crystal  space group  system  theory  remark  formation energy from the elements [eV per atom]
In4AlP5  I-4m2  -  r²SCAN  -  -0.43
AgBr6Ni  C2/m, #12  -  mBEEF  doubtful: it includes the strain energy of another functional's geometry  -0.29
In3Ga3P5As  P3m1  -  r²SCAN  -  -0.41
ordered Fr2PdSb0.25As0.75  Imm2, #44  -  PBEsol  -  -0.28
Ni3Pd  Imm2, #44  ferromagnetic  r²SCAN  doubtful: it includes the strain energy of another functional's geometry  0.09
Cr4Ga  I4/m  -  N12  doubtful: it includes the strain energy of another functional's geometry  0.08
BiHPbZn  P3m1, #156  -  PET-OMat-S (machine-learned potential)  -  0.18
Br6K2Pb  I4/m, #87  -  HSE06  -  -1.19